Simulation summary

TaGa3 in I4/mmm by r²SCAN, for the best-conducting or the mean polarisation (remark: above a zero of ε1 at 0.43 eV that is too damped to count) => energy ħω_pl of the lowest plasma resonance (highest-conductivity or mean polarisation) 16.04 eV
Sc3Si5 in P-62m by r²SCAN with the coupling to phonons => electronic heat capacity coefficient calculated with r2SCAN, after any correction for spin-orbit interaction 12.19 mJ/(mol K²)
ordered PbZr0.5Ti0.5O3 in I4mm by HSE06 with spin-orbit coupling where it matters, averaged at 300 K => average hole effective mass (HSE06) 0.57 m_0
α-quartz beryllium fluoride(01-12) surface by DFT (r2SCAN) => surface formation energy 0.8 J/m2